Simulation summary

Task: estimate the DFT-HSE06 result for InGaPSb (Pm) (remark: doubtful: the step to a band edge, which was taken from another method's bands, may not hold here).
Answer: calculated band gap Eg 0.0 eV

Task: estimate the DFT-PBE result for Cu2ZnPbS4 (I-4).
Answer: calculated band gap Eg 0.0 eV